{"formula": "hydroxylated wurtzite ZnO(0001) surface with 5.6 OH per nm² in bridge sites", "case": "surface Zn atom (bonded to 3 O, and to N of the adsorbate; 1.0 Å below the adsorbate-free surface's top heavy atom) beside the adsorbed product of the step O-H* + Ta(NMe2)5 → O-Ta(NMe2)4* + HNMe2, 0.92 nm⁻² coverage", "xc": "PBEsol ΔSCF on r²SCAN+rVV10 geometries", "remark": "its lab check passed, but had no case like this; the slab has an unscreened polarization field; the slab's own field lowers the top's lines by roughly 0.2 eV against the substrate's; the product may have lower forms", "core-level Zn 2p3/2 binding-energy shift (relative to the substrate's own line) [eV]": -0.03}
{"formula": "amorphous InGaZnO4 with 6.9 OH groups/nm²", "case": "surface Zn atom (bonded to 3 O, and to N of the adsorbate; 1.0 Å below the adsorbate-free surface's top heavy atom) beside intact adsorbed (3-dimethylaminopropyl)dimethylindium, 0.86 nm⁻² coverage", "xc": "PBEsol ΔSCF on r²SCAN+rVV10 geometries", "remark": "its lab check passed, but had no case like this; one small patch, and a learned potential made the glass; the surface is metastable, as it has a lower form; partly dissociated, with a bond stretched by over 18%; a bond of the surface opens", "core-level Zn 2p3/2 binding-energy shift (relative to the substrate's own line) [eV]": 0.18}